Calculated properties

amorphous-phase Ga<sub>2</sub>O<sub>3</sub>, Ga atom (bonded to 5 O; 3.06 Å from the defect) at interstitial H (charge +1; as a hydroxyl; nearest metals Ga at 2.3 Å, Ga at 2.3 Å, Ga at 2.5 Å, Ga at 2.5 Å and Ga at 3.1 Å) by r²SCAN (remark: such values missed their lab check; a learned potential made the glass) -> ⁷¹Ga C_Q -19.1 MHz, asymmetry parameter of the nuclear quadrupole interaction 0.33
amorphous gallium-zinc oxide (5:1 Ga:Zn), Ga atom (bonded to 4 O; 3.61 Å from the defect) at an O vacancy (charge +2; the missing O was bonded to 2 Ga and 1 Zn; nearest metals Ga at 1.6 Å, Ga at 2.4 Å, Zn at 2.8 Å, Ga at 3.4 Å and Ga at 3.6 Å) by HSE06 on r2SCAN geometries (remark: such values missed their lab check; a learned potential made the glass) -> ⁷¹Ga C_Q -11.6 MHz
amorphous indium-gallium oxide (1:5 In:Ga), Ga atom (bonded to 4 O; 3.02 Å from the defect) at an O vacancy (charge 0; the missing O was bonded to 1 In and 2 Ga; nearest metals In at 1.8 Å, Ga at 1.8 Å, Ga at 3.0 Å, Ga at 3.1 Å and Ga at 3.5 Å) by r²SCAN (remark: such values missed their lab check; a learned potential made the glass) -> ⁷¹Ga C_Q 25.1 MHz, asymmetry parameter of the nuclear quadrupole interaction 0.40
a-InGaZnO (In:Ga:Zn = 1:4:1), Ga atom (bonded to 5 O and 1 H; to 5 O without the defect; 1.83 Å from the defect) at interstitial H (charge -1; as H on metal; nearest metals Zn at 1.6 Å, Ga at 1.8 Å, Ga at 2.4 Å, Ga at 2.8 Å and Ga at 2.9 Å) by HSE06 on r2SCAN geometries (remark: such values missed their lab check; a learned potential made the glass; usually not the lowest form at this charge; includes a lasting rearrangement of the glass) -> ⁷¹Ga C_Q -11.4 MHz